Compound, Space group, System, Theory, Result
AgAu3Ta8, P1, -, PET-OMat-S (machine-learned potential), volume 18 Å3/atom
AgGeSc, P-6m2, -, SG4, "near-Fermi-level density of states (DOS, window half-width ≈ 0.4 eV) 0.374 states/eV per atom"
Ga3AlN2P2, Amm2, "neutral Al-on-Ga antisite (site 2 of 2), 32-atom cell, from the pure elements", PET-OMat-S (machine-learned potential), formation enthalpy -1.0 eV
CdPb6Te7, I4/mmm, "neutral Cd-on-Pb antisite defect (site 1 of 3), 28-atom cell", HSE06, calculated largest gap near E_F 0.704 eV; calculated highest occupied to lowest unoccupied eigenvalue gap 0.704 eV
Al3AuHfNiPtZr2, Imm2, -, PBEsol, volume 17 Å3/atom
Fe11Si5, Pm-3m, "vanadium atom occupying a Si lattice site (site 1 of 3), 10% V", PBEsol, a-axis length 5.515 Å; mean dopant–neighbour distance over the 8 closest atoms 2.392 Å; relative change in mean atomic volume 0.717 %
AgW5, -, "(010) slab, about 14 Å thick ({100} on the underlying cubic axes), with Re for the outermost W", HSE06, "near-Fermi-level density of states (DOS, window half-width ≈ 0.2 eV) 0.641 states/eV per atom"
Zr3N, R-3c, -, MS0, "near-Fermi-level density of states (DOS, window half-width ≈ 0.4 eV) 0.741 states/eV per atom"